crystal & system & functional & lowest harmonic wavenumber [cm⁻¹] \\
\hline
gaseous Ga2(C7H17N2O)2(Me)4 (C7H17N2O has SMILES CN(C)CC([O-])CN(C)C) & from the crystal with space group P-1, 1 formula unit per primitive cell, hypothetical packing copied from the In analogue, an ordered model of a disordered crystal & rev-vdW-DF2 & 10 \\